Simulation summary

orthorhombic Nb$_6$Mo$_2$WPt$_3$ (Immm) by AM05 (remark: doubtful: it includes the strain energy of another functional's geometry) -> E$_{mix}$ (ref. Nb$_2$MoPt and Nb$_2$WPt, both Fm-3m) -1.927 meV per atom
orthorhombic Nb$_6$MoW$_2$Pt$_3$ (Immm) by DFT (PBEsol) (remark: doubtful: the cell and its end members may not have kept one structure) -> E$_{mix}$ (ref. Nb$_2$MoPt and Nb$_2$WPt, both Fm-3m) -1.513 meV per atom